| Formula | Space group | Functional | Work function Φ [eV] |
|---|---|---|---|
| (0001) BaPdPt2 surface | R-3m, #166 | PBEsol | 2.3 |